First-principles data

Within hybrid DFT (HSE06), TaAgCo4 in F-43m, #216 (remark: doubtful: the run may have ended in a false, metastable or unconverged electronic or spin state) is found to have a lowest optical phonon at the zone centre (negative if imaginary) of -171.7 cm⁻¹.
Within DFT-PBEsol, ordered Sn0.5Ge0.5C2 in P3m1, #156 is found to have a lowest optical phonon at the zone centre (negative if imaginary) of -26.85 cm⁻¹.
Within DFT (r2SCAN), YNbO4 in P2/c is found to have a lowest optical phonon at the zone centre (negative if imaginary) of 138.4 cm⁻¹.
Within PET-MAD-S 1.6 (machine-learned potential), Y6C3Se2S in C2/m, #12 (+1% isotropic strain within the (001) plane) is found to have a lowest optical phonon at the zone centre (negative if imaginary) of 119.6 cm⁻¹.
CePdSb in P63/mmc was studied in DFT (r2SCAN), where its lowest optical phonon at the zone centre (negative if imaginary) equals -44.06 cm⁻¹.
3R-cuprous aluminate (+0.5% isotropic strain within the (10-10) plane) was studied in DFT-PBEsol, where its lowest optical phonon at the zone centre (negative if imaginary) equals 154.6 cm⁻¹, its mean lattice thermal conductivity at 300 K equals 59.48 W/(m K), its lattice thermal conductivity across the c axis at 300 K equals 53.09 W/(m K), its lattice thermal conductivity along the c axis at 300 K equals 72.27 W/(m K) and its mean lattice thermal conductivity at 300 K with a single isotope of each element equals 60.35 W/(m K). When unstrained CuAlO2 (delafossite, R-3m) is measured, the thermal conductivity is 3.5 W/(m K) (298 K) and the thermal conductivity is 3.5 W/(m K) (298 K, bulk material).
Within SevenNet-0 (machine-learned potential), Lu2CrAuC in P4/mmm, #123 (at 4 GPa) is found to have a lowest optical phonon at the zone centre (negative if imaginary) of -101.1 cm⁻¹.
Within DFT-PBEsol, silicon carbide in P42/mnm, #136 is found to have a lowest optical phonon at the zone centre (negative if imaginary) of 139.6 cm⁻¹.
LuAl2GaN4 in Pmm2 was studied in DFT-PBEsol, where its lowest optical phonon at the zone centre (negative if imaginary) equals 111.9 cm⁻¹, its mean electronic relative permittivity equals 5.764 and its long-wavelength refractive index (mean over directions) equals 2.401.
zinc hexafluorozirconate in R-3, #148 was studied in DFT (r2SCAN) (remark: doubtful: the cell may not be fully relaxed), where its lowest optical phonon at the zone centre (negative if imaginary) equals -25.90 cm⁻¹.
BaGa2Te4 in P4/nbm, #125 was studied in PET-OMAD-S (machine-learned potential), where its lowest optical phonon at the zone centre (negative if imaginary) equals 26.63 cm⁻¹, its mean lattice thermal conductivity at 300 K equals 1.227 W/(m K), its lattice thermal conductivity across the c axis at 300 K equals 0.949 W/(m K), its lattice thermal conductivity along the c axis at 300 K equals 1.784 W/(m K) and its mean lattice thermal conductivity at 300 K with a single isotope of each element equals 1.240 W/(m K).
Within PET-MAD-S 1.6 (machine-learned potential), In3PAsN in Imm2, #44 is found to have a lowest optical phonon at the zone centre (negative if imaginary) of 51.48 cm⁻¹.
ordered Cd0.6Mg0.4Se0.2Te0.8 in I-4m2, #119 (at 4 GPa) was studied in DFT-PBEsol, where its lowest optical phonon at the zone centre (negative if imaginary) equals 19.57 cm⁻¹.
ordered GaP0.2As0.8 in I-4m2, #119 (-1.6% isotropic strain within the (001) plane) was studied in GFN1-xTB (tight binding), where its lowest optical phonon at the zone centre (negative if imaginary) equals 50.26 cm⁻¹.
LaPtSbO6 in P312, #149 was studied in DFT-PBEsol, where its lowest optical phonon at the zone centre (negative if imaginary) equals 118.7 cm⁻¹, its mean electronic relative permittivity equals 4.965, its long-wavelength refractive index (mean over directions) equals 2.228 and its birefringence (extraordinary less ordinary index) equals -0.230.
SnCl3Br in Pmn21, #31 was studied in r2SCAN+D3(BJ), where its lowest optical phonon at the zone centre (negative if imaginary) equals 26.04 cm⁻¹.
Ga3Al3P2Sb4 in P3m1, #156 was studied in DFT (r2SCAN), where its lowest optical phonon at the zone centre (negative if imaginary) equals 33.03 cm⁻¹.
K3Tl2InO6 in C2/m, #12 was studied in MACE-MPA-0 (machine-learned potential), where its lowest optical phonon at the zone centre (negative if imaginary) equals 63.76 cm⁻¹.
Within DFT (r2SCAN), RhIn2 in Cmc21, #36 ([001] axis strained uniaxially by -1.5%) is found to have a lowest optical phonon at the zone centre (negative if imaginary) of 31.45 cm⁻¹.
Within DFT (r2SCAN), AgCuZnSiSe4 in I-4 is found to have a lowest optical phonon at the zone centre (negative if imaginary) of 47.24 cm⁻¹.
Within DFT-PBEsol, NiPt3Si8 in Pm-3m, #221 is found to have a lowest optical phonon at the zone centre (negative if imaginary) of 78.93 cm⁻¹.
Within PET-OMat-S (machine-learned potential), PbMoF6 in R-3m, #166 (constrained to the BaMoF6 lattice) is found to have a lowest optical phonon at the zone centre (negative if imaginary) of 61.47 cm⁻¹.
Within PET-OMat-S (machine-learned potential), Sc2ZrN2 in Immm, #71 is found to have a lowest optical phonon at the zone centre (negative if imaginary) of 189.3 cm⁻¹.
Nb4Pt in C2/m, #12 was studied in hybrid DFT (HSE06), where its lowest optical phonon at the zone centre (negative if imaginary) equals 80.22 cm⁻¹.